Computed values

An O atom (bonded to 1 In and 2 Ga; 2.54 Å from the defect) at an O vacancy (charge 0; the missing O was bonded to 3 In and 1 Ga; nearest metals In at 1.7 Å, In at 2.0 Å, In at 2.4 Å, Ga at 2.4 Å and Ga at 3.4 Å) in amorphous indium-gallium oxide (1:1 In:Ga) was studied in HSE06 on r2SCAN geometries (remark: such values missed their lab check; a learned potential made the glass), where its C_Q (e²qQ/h) of ¹⁷O equals 6.53 MHz.
Within harmonic transition-state theory on rev-vdW-DF2, the reaction Si3H8* → SiH3SiHSiH3* + H* on Si-terminated tetragonal MoSi2(112) precovered with 1.8 C6H6 per nm² (1.65 nm² cell) (remark: this method missed its lab check on clean surfaces' barriers) is found to have a log10 of the forward rate constant in s⁻¹ at 200 °C of 5.0, a log10 of the forward rate constant in s⁻¹ at 300 °C of 6.1, a log10 of the forward rate constant in s⁻¹ at 400 °C of 6.8 and a log10 of the reactive sticking coefficient at 300 °C, neglecting site blocking by the layer of -4.5.